{"compound": "3C-SiC", "system": "B_Si–Al_Si pair, 3C polytype, charge -1, spin 1/2, about Cs symmetry, nucleus: C with 4 Si at 1.88 to 1.89 Å, 2.97 Å from the atom with the most spin, mean of 2 alike", "method": "HSE", "¹³C Fermi contact term a [MHz]": 7.07, "dipolar part of the ¹³C hyperfine interaction, (A∥ − A_iso)/2 [MHz]": 4.43, "N↑ − N↓ in the atom's Voronoi cell [electrons]": 0.039, "s-projected spin magnetization within the atom's PAW sphere [electrons]": 0.002, "site-projected net spin of p character (PAW sphere) [electrons]": 0.024}
{"compound": "monoclinic HfO₂", "space_group": "P2₁/c, No. 14", "system": "Fᵢ–Ba_Hf pair, charge -3, on the O site with 3 Hf at 2.04 to 2.14 Å, atom: O with 3 Hf at 1.97 to 2.81 Å, 2 O at 2.36 to 2.54 Å, 1 F at 2.47 Å and 1 Ba at 2.51 Å, part of the defect", "method": "r2SCAN ΔSCF", "remark": "such values missed their lab check", "O 1s XPS chemical shift vs. the mean of all oxygen sites in the defect-free crystal [eV]": -1.79, "initial-state contribution to the O 1s core-level shift relative to the average over O sites in the perfect crystal [eV]": -1.70, "ΔEB(O 1s) due to final-state effects (vs. site-averaged O in the pristine host) [eV]": -0.09}